DFT results

reduced-density amorphous InGaZnO4 (ρ = 5.53 g cm⁻³), In atom (bonded to 6 O at 2.10 to 2.38 Å), defect-free, quenched sample 1 by r2SCAN with semicore states (remark: such values missed their lab check, which had only other elements; a learned potential made the glass) → quadrupole coupling C_Q of ¹¹⁵In -178 MHz